DFT results

| Compound | Symmetry | Case | Method | Density of states within about 0.4 eV of the Fermi level [states/eV per atom] |
|---|---|---|---|---|
| triclinic intermetallic Hf$_6$Ir$_5$Rh | P-1 | neutral iridium vacancy (next to 7 Hf and 4 Ir), 24-atom cell | r2SCAN meta-GGA | 0.460 |
| monoclinic Ca$_2$Co$_4$Ga$_5$Ge (calcium cobalt gallium germanide) | Cm | middle pair | DFT-LDA | 0.647 |